Calculated properties

According to DFT-r2SCAN, Ba₂Mn₃As₂O₂ (space group I4/mmm) has a stiffness coefficient c11 of 130 GPa, a stiffness coefficient c12 of 44.8 GPa, a stiffness coefficient c13 of 37.9 GPa, a stiffness coefficient c33 of 84.4 GPa, a stiffness coefficient c44 of 47.6 GPa and a stiffness coefficient c66 of 57.5 GPa.

According to DFT-r2SCAN, AgZn4Ga3 (space group C2/m) has a stiffness coefficient c11 of 149 GPa, a stiffness coefficient c12 of 47.0 GPa, a stiffness coefficient c13 of 64.1 GPa, a stiffness coefficient c22 of 115 GPa, a stiffness coefficient c23 of 50.1 GPa and a stiffness coefficient c33 of 114 GPa.

At the r2SCAN+U level, FeTi3Sn2(PO4)6 (space group P1) shows a stiffness coefficient c44 of 36.3 GPa, a stiffness coefficient c55 of 36.6 GPa, a stiffness coefficient c66 of 46.1 GPa, a stiffness coefficient c14 of 2.9 GPa, a stiffness coefficient c15 of -1.0 GPa and a stiffness coefficient c16 of 0.7 GPa.

According to r2SCAN+rVV10, BaTh₂S₅ (space group P2₁/c) has a stiffness coefficient c46 of 0.9 GPa.